compound  symmetry  functional  result
Hf2TiAuC  P4/mmm, No. 123  DFT (r2SCAN)  electric field gradient (EFG) Vzz at gold nuclei -4.69 ×10²¹ V/m²; EFG asymmetry parameter η at the Au site 0.00; size of the Au NMR quadrupolar coupling CQ 62.1 MHz; maximum gold nuclear quadrupole resonance (NQR) frequency 31.0 MHz
La4MgPt  F-43m, No. 216  DFT (r2SCAN)  electric field gradient (EFG) Vzz at platinum nuclei 34.1 ×10²¹ V/m²; EFG asymmetry parameter η at the Pt site 0.00
Co2Pd9Pt  P4/mmm, No. 123  DFT (r2SCAN)  electric field gradient (EFG) Vzz at platinum nuclei -3.96 ×10²¹ V/m²; EFG asymmetry parameter η at the Pt site 0.00
Li4Mg2HgTl  P-4m2, No. 115  DFT (r2SCAN)  electric field gradient (EFG) Vzz at mercury nuclei 0.51 ×10²¹ V/m²; EFG asymmetry parameter η at the Hg site 0.00
Ba2IrGa  R3m  r2SCAN+rVV10  electric field gradient (EFG) Vzz at iridium nuclei 21.8 ×10²¹ V/m²; EFG asymmetry parameter η at the Ir site 0.00; size of the Ir NMR quadrupolar coupling CQ 430 MHz; maximum iridium nuclear quadrupole resonance (NQR) frequency 215 MHz; electric field gradient (EFG) Vzz at gallium nuclei 11.2 ×10²¹ V/m²; EFG asymmetry parameter η at the Ga site 0.00
Y2PdAu  P4/mmm  DFT (r2SCAN)  electric field gradient (EFG) Vzz at gold nuclei -1.02 ×10²¹ V/m²; EFG asymmetry parameter η at the Au site 0.00; size of the Au NMR quadrupolar coupling CQ 13.5 MHz; maximum gold nuclear quadrupole resonance (NQR) frequency 6.76 MHz
GdRuIrSi2  I-4m2, No. 119  DFT (r2SCAN)  electric field gradient (EFG) Vzz at ruthenium nuclei 1.36 ×10²¹ V/m²
Sc2Rh4Pt2B  I4/mmm, No. 139  DFT (r2SCAN)  electric field gradient (EFG) Vzz at platinum nuclei -10.7 ×10²¹ V/m²; EFG asymmetry parameter η at the Pt site 0.00; electric field gradient (EFG) Vzz at boron nuclei 0.17 ×10²¹ V/m²
V6AuSn  Amm2, No. 38  DFT (r2SCAN)  electric field gradient (EFG) Vzz at gold nuclei -1.55 ×10²¹ V/m²; EFG asymmetry parameter η at the Au site 0.05; size of the Au NMR quadrupolar coupling CQ 20.5 MHz; maximum gold nuclear quadrupole resonance (NQR) frequency 10.3 MHz
NbPt4Be3  P4/mmm  DFT (r2SCAN)  electric field gradient (EFG) Vzz at niobium nuclei -1.12 ×10²¹ V/m²; size of the Nb NMR quadrupolar coupling CQ 8.69 MHz; maximum niobium nuclear quadrupole resonance (NQR) frequency 1.45 MHz
Sr8IrGa2  C2/m, No. 12  DFT (r2SCAN)  electric field gradient (EFG) Vzz at iridium nuclei -5.68 ×10²¹ V/m²; EFG asymmetry parameter η at the Ir site 0.46; size of the Ir NMR quadrupolar coupling CQ 112 MHz; maximum iridium nuclear quadrupole resonance (NQR) frequency 58.0 MHz
CaAuZn3  Cmcm, No. 63  DFT (r2SCAN)  electric field gradient (EFG) Vzz at gold nuclei -11.8 ×10²¹ V/m²; EFG asymmetry parameter η at the Au site 0.28
Ba2PtIn6  P-3m1, No. 164  DFT (r2SCAN)  electric field gradient (EFG) Vzz at platinum nuclei -1.25 ×10²¹ V/m²; EFG asymmetry parameter η at the Pt site 0.00
Y2PtSn4  Amm2  DFT (r2SCAN)  electric field gradient (EFG) Vzz at platinum nuclei -1.35 ×10²¹ V/m²; EFG asymmetry parameter η at the Pt site 0.87
Pd5Pt4In4  I4/m, No. 87  DFT (r2SCAN)  electric field gradient (EFG) Vzz at platinum nuclei 6.94 ×10²¹ V/m²; EFG asymmetry parameter η at the Pt site 0.37
BaAuF6  C2/m  DFT (r2SCAN)  electric field gradient (EFG) Vzz at gold nuclei -10.9 ×10²¹ V/m²; EFG asymmetry parameter η at the Au site 0.00
Rb2Au2P2S6  C2/m, No. 12  r2SCAN+rVV10  electric field gradient (EFG) Vzz at gold nuclei -52.3 ×10²¹ V/m²; EFG asymmetry parameter η at the Au site 0.06
MgCuAu2  P4/mmm, No. 123  DFT (r2SCAN)  electric field gradient (EFG) Vzz at gold nuclei -10.3 ×10²¹ V/m²; EFG asymmetry parameter η at the Au site 0.46; size of the Au NMR quadrupolar coupling CQ 136 MHz; maximum gold nuclear quadrupole resonance (NQR) frequency 70.2 MHz
Pd6Pt2Al  C2/m, No. 12  DFT (r2SCAN)  electric field gradient (EFG) Vzz at platinum nuclei -4.13 ×10²¹ V/m²; EFG asymmetry parameter η at the Pt site 0.26
IrNb3Te6  P6322, No. 182  DFT (r2SCAN)  electric field gradient (EFG) Vzz at iridium nuclei -6.22 ×10²¹ V/m²; EFG asymmetry parameter η at the Ir site 0.00; size of the Ir NMR quadrupolar coupling CQ 123 MHz; maximum iridium nuclear quadrupole resonance (NQR) frequency 61.4 MHz
Rb2AgAuBr6  I4/mmm, No. 139  r2SCAN+rVV10  electric field gradient (EFG) Vzz at gold nuclei -2.80 ×10²¹ V/m²; EFG asymmetry parameter η at the Au site 0.00; size of the Au NMR quadrupolar coupling CQ 37.0 MHz; maximum gold nuclear quadrupole resonance (NQR) frequency 18.5 MHz
Cu2Au2Bi  P4/mbm, No. 127  DFT (r2SCAN)  electric field gradient (EFG) Vzz at gold nuclei 13.5 ×10²¹ V/m²; EFG asymmetry parameter η at the Au site 0.01
ZrCoPt2  P4/mmm, No. 123  DFT (r2SCAN)  electric field gradient (EFG) Vzz at platinum nuclei 7.00 ×10²¹ V/m²; EFG asymmetry parameter η at the Pt site 0.31
Ba2MgIn  Imm2, No. 44  DFT (r2SCAN)  electric field gradient (EFG) Vzz at magnesium nuclei -0.92 ×10²¹ V/m²; size of the Mg NMR quadrupolar coupling CQ 4.42 MHz; maximum magnesium nuclear quadrupole resonance (NQR) frequency 1.19 MHz; electric field gradient (EFG) Vzz at indium nuclei 5.67 ×10²¹ V/m²; EFG asymmetry parameter η at the In site 0.09; size of the In NMR quadrupolar coupling CQ 106 MHz
Y3Mg3PtCuAg  P-6, No. 174  DFT (r2SCAN)  electric field gradient (EFG) Vzz at platinum nuclei 27.5 ×10²¹ V/m²; EFG asymmetry parameter η at the Pt site 0.00
Pr6Fe13Hg  I4/mcm  DFT (r2SCAN)  electric field gradient (EFG) Vzz at mercury nuclei 3.91 ×10²¹ V/m²; EFG asymmetry parameter η at the Hg site 0.00; size of the Hg NMR quadrupolar coupling CQ 36.6 MHz; maximum mercury nuclear quadrupole resonance (NQR) frequency 18.3 MHz
ZrRhPtAu  Pmmm, No. 47  DFT (r2SCAN)  electric field gradient (EFG) Vzz at platinum nuclei 11.7 ×10²¹ V/m²; EFG asymmetry parameter η at the Pt site 0.86; electric field gradient (EFG) Vzz at gold nuclei -7.84 ×10²¹ V/m²; EFG asymmetry parameter η at the Au site 0.34; size of the Au NMR quadrupolar coupling CQ 104 MHz; maximum gold nuclear quadrupole resonance (NQR) frequency 52.8 MHz
ScAg3Au  Cm, No. 8  DFT (r2SCAN)  electric field gradient (EFG) Vzz at gold nuclei -9.73 ×10²¹ V/m²; EFG asymmetry parameter η at the Au site 0.13
Mg4AuGa3  P4/mmm, No. 123  DFT (r2SCAN)  electric field gradient (EFG) Vzz at gold nuclei 2.69 ×10²¹ V/m²; EFG asymmetry parameter η at the Au site 0.00
CsAuPo  Pmma  r2SCAN+rVV10  electric field gradient (EFG) Vzz at gold nuclei -38.6 ×10²¹ V/m²; EFG asymmetry parameter η at the Au site 0.50
Fr3PbHg2F9  P-3m1, No. 164  DFT (r2SCAN)  electric field gradient (EFG) Vzz at lead nuclei -0.29 ×10²¹ V/m²; electric field gradient (EFG) Vzz at mercury nuclei 0.45 ×10²¹ V/m²; EFG asymmetry parameter η at the Hg site 0.00; size of the Hg NMR quadrupolar coupling CQ 4.20 MHz; maximum mercury nuclear quadrupole resonance (NQR) frequency 2.10 MHz
Pt4GaSn  P4/mmm  DFT (r2SCAN)  electric field gradient (EFG) Vzz at platinum nuclei 19.4 ×10²¹ V/m²; EFG asymmetry parameter η at the Pt site 0.26